Computed values

HSE06 on r2SCAN geometries run on amorphous phase of In-Ga-Zn-O with 3:1:1 cation stoichiometry, O atom (bonded to 2 In, 1 Ga and 1 Zn; to 1 In, 1 Ga and 1 Zn without the defect; 3.42 Å from the defect) at interstitial H (charge -1; as a hydroxyl; nearest metals Ga at 2.4 Å, Zn at 2.5 Å, In at 2.6 Å, In at 2.8 Å and In at 2.9 Å) (remark: such values missed their lab check; a learned potential made the glass; it may ionize in a larger cell; metals trap two of the electrons, and in HSE06 such forms are almost never as stable as charge +1; includes a lasting rearrangement of the glass) finished: NQCC C_Q for ¹⁷O = 4.22 MHz
r2SCAN meta-GGA run on non-crystalline Ga-Zn oxide of metal composition Ga:Zn = 2:1, O atom (bonded to 2 Ga and 2 Zn; 3.07 Å from the defect) at interstitial H (charge -1; as H on metal; nearest metals Ga at 1.6 Å, Zn at 2.5 Å, Zn at 3.0 Å, Zn at 3.1 Å and Zn at 3.2 Å) (remark: such values missed their lab check; a learned potential made the glass; usually not the lowest form at this charge) finished: NQCC C_Q for ¹⁷O = 4.00 MHz, asymmetry η_Q of the quadrupole coupling tensor = 0.73
LAK on r2SCAN geometries run on non-crystalline In-Zn oxide of metal composition In:Zn = 1:5, O atom (bonded to 1 In and 3 Zn; 3.89 Å from the defect) at interstitial H (charge -1; as a hydroxyl; nearest metals Zn at 2.5 Å, Zn at 2.6 Å, Zn at 2.6 Å, Zn at 2.7 Å and In at 2.7 Å) (remark: such values missed their lab check; a learned potential made the glass; it may ionize in a larger cell; metals trap two of the electrons, and in HSE06 such forms are almost never as stable as charge +1; includes a lasting rearrangement of the glass) finished: NQCC C_Q for ¹⁷O = -2.50 MHz
HSE06 on r2SCAN geometries run on amorphous phase of In-Ga-Zn-O with 2:3:1 cation stoichiometry, O atom (bonded to 1 In, 2 Ga and 1 Zn at 1.86 to 2.33 Å), defect-free, quenched sample 7 (remark: such values missed their lab check; a learned potential made the glass) finished: NQCC C_Q for ¹⁷O = -3.14 MHz
HSE06 on r2SCAN geometries run on non-crystalline In-Ga oxide of metal composition In:Ga = 1:5, O atom (bonded to 2 In and 2 Ga at 1.96 to 2.35 Å), defect-free, quenched sample 4 (remark: such values missed their lab check; a learned potential made the glass) finished: NQCC C_Q for ¹⁷O = 3.40 MHz
r2SCAN meta-GGA run on amorphous In-Ga-Zn oxide (In:Ga:Zn = 1:2:1), O atom (bonded to 1 In and 2 Ga; to 2 In and 2 Ga without the defect; 3.08 Å from the defect) at an O vacancy holding one H (charge -1; as H on metal; the missing O was bonded to 1 In and 2 Zn; nearest metals Zn at 1.7 Å, Zn at 1.9 Å, In at 2.3 Å, Ga at 3.3 Å and Ga at 3.7 Å) (remark: such values missed their lab check; a learned potential made the glass; metals trap two of the electrons, and in HSE06 such forms are almost never as stable as charge +1) finished: NQCC C_Q for ¹⁷O = 3.75 MHz, asymmetry η_Q of the quadrupole coupling tensor = 0.70
HSE06 on r2SCAN geometries run on amorphous phase of In-Ga-Zn-O with 1:3:6 cation stoichiometry, O atom (bonded to 2 In and 2 Zn; 3.18 Å from the defect) at interstitial H (charge +1; as a hydroxyl; nearest metals Zn at 2.4 Å, Zn at 2.4 Å, Zn at 2.5 Å, In at 2.8 Å and Ga at 2.8 Å) (remark: such values missed their lab check; a learned potential made the glass; includes a lasting rearrangement of the glass) finished: NQCC C_Q for ¹⁷O = -3.54 MHz
LAK on r2SCAN geometries run on non-crystalline In-Ga oxide of metal composition In:Ga = 1:2, O atom (bonded to 1 In and 2 Ga; 3.04 Å from the defect) at an O vacancy (charge 0; the missing O was bonded to 2 In and 2 Ga; nearest metals In at 1.8 Å, Ga at 2.1 Å, Ga at 2.1 Å, In at 2.6 Å and Ga at 3.3 Å) (remark: such values missed their lab check; a learned potential made the glass) finished: NQCC C_Q for ¹⁷O = 4.99 MHz
HSE06 on r2SCAN geometries run on amorphous In-Zn oxide (In:Zn = 2:1), O atom (bonded to 3 In and 1 Zn at 1.91 to 2.37 Å), defect-free, quenched sample 8 (remark: such values missed their lab check; a learned potential made the glass) finished: NQCC C_Q for ¹⁷O = 2.89 MHz
LAK on r2SCAN geometries run on non-crystalline In-Ga oxide of metal composition In:Ga = 3:1, O atom (bonded to 3 In and 1 Ga; 3.51 Å from the defect) at an O vacancy holding one H (charge +1; as H on metal; the missing O was bonded to 3 In; nearest metals In at 2.2 Å, In at 2.5 Å, In at 2.6 Å, In at 2.8 Å and Ga at 3.0 Å) (remark: such values missed their lab check; a learned potential made the glass) finished: NQCC C_Q for ¹⁷O = 2.13 MHz
r2SCAN meta-GGA run on non-crystalline Ga-Zn oxide of metal composition Ga:Zn = 1:1, O atom (bonded to 2 Ga and 2 Zn; 3.49 Å from the defect) at interstitial H (charge +1; as a hydroxyl; nearest metals Zn at 2.3 Å, Ga at 2.6 Å, Ga at 2.6 Å, Zn at 2.6 Å and Zn at 2.7 Å) (remark: such values missed their lab check; a learned potential made the glass; the sign means little, as η is near 1) finished: NQCC C_Q for ¹⁷O = 2.10 MHz, asymmetry η_Q of the quadrupole coupling tensor = 0.99
HSE06 on r2SCAN geometries run on non-crystalline Ga-Zn oxide of metal composition Ga:Zn = 1:5, O atom (bonded to 4 Zn; 3.69 Å from the defect) at an O vacancy holding one H (charge +1; as H on metal; the missing O was bonded to 1 Ga and 2 Zn; nearest metals Ga at 1.8 Å, Zn at 1.9 Å, Zn at 2.4 Å, Zn at 3.3 Å and Zn at 3.6 Å) (remark: such values missed their lab check; a learned potential made the glass) finished: NQCC C_Q for ¹⁷O = 1.75 MHz
LAK on r2SCAN geometries run on non-crystalline Ga-Zn oxide of metal composition Ga:Zn = 5:1, O atom (bonded to 2 Ga and 1 Zn; to 2 Ga and 2 Zn without the defect; 2.64 Å from the defect) at an O vacancy (charge +2; the missing O was bonded to 2 Ga and 2 Zn; nearest metals Ga at 2.2 Å, Ga at 2.4 Å, Zn at 2.5 Å, Zn at 2.8 Å and Ga at 3.4 Å) (remark: such values missed their lab check; a learned potential made the glass; the sign means little, as η is near 1) finished: NQCC C_Q for ¹⁷O = 3.85 MHz
r2SCAN meta-GGA run on non-crystalline In-Ga oxide of metal composition In:Ga = 1:1, O atom (bonded to 1 In and 2 Ga at 1.82 to 2.11 Å) (the higher in coupling of 2 such), defect-free, quenched sample 7 (remark: such values missed their lab check; a learned potential made the glass) finished: NQCC C_Q for ¹⁷O = 5.61 MHz, asymmetry η_Q of the quadrupole coupling tensor = 0.30
r2SCAN meta-GGA run on amorphous Ga-Zn oxide (Ga:Zn = 1:2), O atom (bonded to 1 Ga and 3 Zn; 4.00 Å from the defect) at interstitial H (charge +1; as a hydroxyl; nearest metals Zn at 2.3 Å, Zn at 2.4 Å, Ga at 2.5 Å, Zn at 2.5 Å and Zn at 2.5 Å) (remark: such values missed their lab check; a learned potential made the glass) finished: NQCC C_Q for ¹⁷O = -3.45 MHz, asymmetry η_Q of the quadrupole coupling tensor = 0.05
LAK on r2SCAN geometries run on amorphous In-Ga oxide (In:Ga = 2:1), O atom (bonded to 2 In and 1 Ga; 3.15 Å from the defect) at interstitial H (charge -1; as H on metal; nearest metals In at 1.8 Å, In at 2.0 Å, In at 2.1 Å, Ga at 3.2 Å and In at 3.5 Å) (remark: such values missed their lab check; a learned potential made the glass; usually not the lowest form at this charge) finished: NQCC C_Q for ¹⁷O = 4.09 MHz
LAK on r2SCAN geometries run on amorphous phase of In-Ga-Zn-O with 2:1:3 cation stoichiometry, O atom (bonded to 3 In; to 3 In and 1 Zn without the defect; 2.45 Å from the defect) at an O vacancy (charge +2; the missing O was bonded to 3 In and 1 Zn; nearest metals In at 2.1 Å, In at 2.4 Å, In at 2.7 Å, Zn at 2.8 Å and Zn at 3.4 Å) (remark: such values missed their lab check; a learned potential made the glass; includes a lasting rearrangement of the glass) finished: NQCC C_Q for ¹⁷O = 3.43 MHz
r2SCAN meta-GGA run on amorphous In-Ga-Zn oxide (In:Ga:Zn = 1:4:1), O atom (bonded to 2 Ga and 1 Zn at 1.83 to 2.07 Å), defect-free, quenched sample 3 (remark: such values missed their lab check; a learned potential made the glass) finished: NQCC C_Q for ¹⁷O = 5.93 MHz, asymmetry η_Q of the quadrupole coupling tensor = 0.60
LAK on r2SCAN geometries run on amorphous In-Ga-Zn oxide (In:Ga:Zn = 3:2:1), O atom (bonded to 3 In; 1.90 Å from the defect) at interstitial H (charge +1; as a hydroxyl; nearest metals Ga at 2.4 Å, In at 2.5 Å, In at 2.8 Å, In at 2.9 Å and In at 3.0 Å) (remark: such values missed their lab check; a learned potential made the glass) finished: NQCC C_Q for ¹⁷O = 3.31 MHz
HSE06 on r2SCAN geometries run on amorphous phase of In-Ga-Zn-O with 1:1:2 cation stoichiometry, O atom (bonded to 3 In and 1 Zn; 2.57 Å from the defect) at an O vacancy (charge 0; the missing O was bonded to 1 In, 1 Ga and 2 Zn; nearest metals Ga at 1.6 Å, In at 1.6 Å, Zn at 2.7 Å, Zn at 2.9 Å and Ga at 3.1 Å) (remark: such values missed their lab check; a learned potential made the glass) finished: NQCC C_Q for ¹⁷O = -2.14 MHz
HSE06 on r2SCAN geometries run on amorphous In-Zn oxide (In:Zn = 5:1), O atom (bonded to 2 In and 1 Zn; 3.98 Å from the defect) at interstitial H (charge -1; as H on metal; nearest metals In at 1.9 Å, In at 2.0 Å, In at 2.9 Å, Zn at 3.1 Å and Zn at 3.4 Å) (remark: such values missed their lab check; a learned potential made the glass; usually not the lowest form at this charge) finished: NQCC C_Q for ¹⁷O = 2.97 MHz
r2SCAN meta-GGA run on amorphous InGaZnO4 generated with a cooling rate of 3 K/ps, O atom (bonded to 1 Ga and 3 Zn; 3.97 Å from the defect) at an O vacancy holding one H (charge +1; as H on metal; the missing O was bonded to 2 In and 2 Zn; nearest metals Zn at 1.9 Å, In at 2.0 Å, Zn at 2.3 Å, In at 2.4 Å and Ga at 3.4 Å) (remark: such values missed their lab check; a learned potential made the glass; the sign means little, as η is near 1) finished: NQCC C_Q for ¹⁷O = -2.89 MHz, asymmetry η_Q of the quadrupole coupling tensor = 0.92
HSE06 on r2SCAN geometries run on non-crystalline In-Zn oxide of metal composition In:Zn = 1:2, O atom (bonded to 2 In and 2 Zn; 2.75 Å from the defect) at interstitial H (charge -1; as H on metal; nearest metals In at 1.9 Å, In at 2.0 Å, Zn at 2.8 Å, In at 2.9 Å and Zn at 3.1 Å) (remark: such values missed their lab check; a learned potential made the glass; usually not the lowest form at this charge) finished: NQCC C_Q for ¹⁷O = -3.11 MHz
LAK on r2SCAN geometries run on amorphous Ga2O3, O atom (bonded to 3 Ga; 2.39 Å from the defect) at interstitial H (charge +1; as a hydroxyl; nearest metals Ga at 2.3 Å, Ga at 2.6 Å, Ga at 2.7 Å, Ga at 2.7 Å and Ga at 2.9 Å) (remark: such values missed their lab check; a learned potential made the glass) finished: NQCC C_Q for ¹⁷O = 4.37 MHz